According to optB88-vdW//r2SCAN+rVV10, CF3C2H4SH adsorbed on methylated amorphous SiO2 (a model of SiOCH), with 2.8 Si-CH3 and 1.4 OH per nm² (1.45 nm² cell) (remark: not checked against measurements; one patch of a glass that a learned potential made; the slab may have a lower form) has an adsorption energy for molecular (undissociated) adsorption, negative if favorable of -0.91 eV.

According to scalar-relativistic Hartree-Fock, the bromine–iridium neutral-atom pair in isolation (lowest electronic state found, relative to the separated-atom limit) (remark: not checked against measurements; lacks spin-orbit coupling, which matters here) has an interaction energy at a separation of 1.1 Å of 138.6 eV, an interaction energy at a separation of 1.2 Å of 87.26 eV, an interaction energy at a separation of 1.3 Å of 55.14 eV, an interaction energy at a separation of 1.4 Å of 34.73 eV, an interaction energy at a separation of 1.5 Å of 21.61 eV and an interaction energy at a separation of 1.6 Å of 13.12 eV.

According to r2SCAN ΔSCF, an O atom (neighbours Ga at 1.84 Å (which has 4 O), Zn at 1.88 Å (3 O), In at 2.15 Å (5 O); 2.98 Å from the defect) at an O vacancy (charge +2; the missing O was bonded to 1 In, 1 Ga and 1 Zn; nearest metals In at 2.2 Å, Zn at 2.2 Å, Ga at 2.8 Å, Zn at 3.1 Å and In at 3.5 Å) in a-InGaZnO₄ at a low density of 5.24 g/cm³ (remark: not checked against measurements; a learned potential made the glass; includes a lasting rearrangement of the glass; without the cell's charged background, about 0.2 eV higher per unit of positive charge) has an E_B(O 1s) − ⟨E_B(O 1s, defect-free film)⟩ of 0.46 eV.

According to RPBE on rescaled r2SCAN geometries, N interstitial migration in NiAl intermetallic in Pm3̄m (remark: not checked against measurements) has a migration barrier for 3D diffusion without ZPE correction of 0.34 eV and a 3D diffusion barrier with r2SCAN zero-point correction of 0.33 eV.

According to DD-PBE0 on r2SCAN geometries, an additional Co atom in F-doped silica glass (SiOF) with 7% F (total charge +1, E_F halfway between the band edges, sample mean over cells with the metal at each cell's lowest-energy site) (remark: not checked against measurements; the glass is a bond-switching model) has a solution energy relative to a free Co atom of -1.82 eV.

According to ωB97M-V//ωB97X-D3(BJ), gaseous RuMe2⁻ (anion of: dimethylruthenium) (remark: a ground state's spin is unsure) has a multiplicity of the most stable spin state of 4.

According to DFT-r2SCAN, an O atom (neighbours Zn at 1.95 Å (which has 4 O), In at 2.07 Å (6 O), In at 2.12 Å (5 O); 2.42 Å from the defect) at an O vacancy holding two H (charge +1; as two H on metals; the missing O was bonded to 3 In and 1 Zn; nearest metals In at 2.0 Å, Zn at 2.1 Å, In at 2.3 Å, In at 2.5 Å and Zn at 3.6 Å) in amorphous In-Ga-Zn oxide (In:Ga:Zn = 2:1:2) (remark: a learned potential made the glass; the structure isn't a minimum in HSE06; this form is never the stable one in HSE06) has an oxygen-17 isotropic hyperfine coupling (HFC) of -24.7 MHz, a principal ¹⁷O HFCC (smallest in magnitude) of -3.3 MHz, a ¹⁷O hyperfine principal value (intermediate in magnitude) of -3.7 MHz and a principal ¹⁷O HFCC (largest in magnitude) of -67.0 MHz.

At the PBEsol on r2SCAN geometries level, Nb on Ru's site at the top of the slip by 1/3[1-100] on (0001) in Ru in P6₃/mmc (remark: not checked against measurements) shows a segregation energy at the site closest to the fault plane (negative = bound) of -0.353 eV.